We ran r2SCAN on Ge1 Ho1 Si1 (061) (space group Cmcm) and found that its workfunction is 4.36 eV.
When the (011) surface of Ho3Fe4Ge4 (space group Immm) is calculated with r2SCAN, the workfunction is 3.22 eV.
We ran PBEsol on the (10-12) surface of TiCrC2 (space group P63/mmc) (no spin) and found that its workfunction is 4.70 eV.
When the (011) facet of NiPtGe2 (nickel platinum germanide) (space group P21/m) (without spin polarization) is calculated with r2SCAN, the workfunction is 4.79 eV.
When the (210) surface of SrPtSi (space group P213) is calculated with r2SCAN+rVV10, the workfunction is 3.61 eV.
When the (0001) facet of Sc9Cd3O2 (scandium cadmium oxide) (space group P-3m1) is calculated with r2SCAN, the workfunction is 3.97 eV.
We ran r2SCAN on the (130) surface of Ti3SiO (space group Cmcm) and found that its workfunction is 3.89 eV.
When C1 Hf6 N2 (0001) (space group P-31m) is calculated with r2SCAN, the workfunction is 4.53 eV.
We ran r2SCAN on the (100) surface of Ta6Mo5Ir (space group Immm) and found that its workfunction is 4.63 eV.
When the (332) facet of Zr-Fe-Pt compound Zr4FePt (space group I422) is calculated with r2SCAN, the workfunction is 3.87 eV.
When Ge5 Te6 (0001) (space group R-3m) is calculated with r2SCAN+rVV10, the workfunction is 4.95 eV.
When the (130) facet of La3ZnO (lanthanum zinc oxide) (space group Cmcm) is calculated with r2SCAN, the workfunction is 2.67 eV.
We ran r2SCAN on Ag1 Sb1 Te1 (100) (space group C2/m) and found that its workfunction is 4.49 eV.
When the (001) facet of MoB (molybdenum boride) (space group I41/amd) is calculated with PBEsol, the workfunction is 4.74 eV.
When the (130) facet of Ba-Mg-Cu compound BaMg2Cu (space group Cmcm) is calculated with r2SCAN, the workfunction is 2.97 eV.
When the (101) facet of Ag2CrCl6 (silver chromium chloride) (space group P-1) is calculated with r2SCAN+rVV10, the workfunction is 6.87 eV.